Calculated properties

Within DFT (r2SCAN), Ag₂Hg₉I₈Sb₄ (P4̄) is found to have a density of 6.51 g/cc and an atomisation energy per atom of 1.52 eV per atom.

Within r2SCAN+rVV10, N₄NbSc₂V (P6̄m2) is found to have a total magnetic moment per atom of 0.00 Bohr magnetons per atom.

Rb3AgO (P63/mmc) was studied in hybrid DFT (HSE06), where its formation energy per atom equals -0.50 eV per atom.

Within DFT (r2SCAN), Ca₂INb₃O₆ (P3̄c1) is found to have a theoretical Eg of 0.39 eV.

Pd₄RbSi₄ (I4/m) was studied in DFT (r2SCAN), where its formation energy per atom equals -0.50 eV per atom.

Within isotropic Eliashberg theory in PBEsol, C₂CoLa (Amm2) is found to have a superconducting Tc within the isotropic approximation to Eliashberg theory of 0.0 K.

Within r2SCAN+rVV10, cubic cesium germanium tribromide is found to have a volume of 33.1 Å³/atom.

Within phonons alone in PBEsol, at 300 K, N₂ScZr (P4/mmm) is found to have a 300 K mean free path of conduction electrons of 11.4 nm.

Within r2SCAN+rVV10, BrFSn (Pnma) is found to have a density of 4.49 g/cc, an E_hull (compound itself excluded from the hull) of 35 meV per atom and an atomisation energy per atom of 3.56 eV per atom.

Ba₂CaHO₆Ta (Cm) was studied in hybrid DFT (HSE06), where its theoretical minimum direct band gap equals 5.69 eV.

Within r2SCAN, for the best-conducting or the mean polarisation, Nb2In7C (P-3m1) is found to have an Epl of the lowest plasmon mode (best-conducting or average polarization) of 13.08 eV.

F₄O₂PbU (C2/m) was studied in hybrid DFT (HSE06), where its theoretical Eg equals 4.10 eV.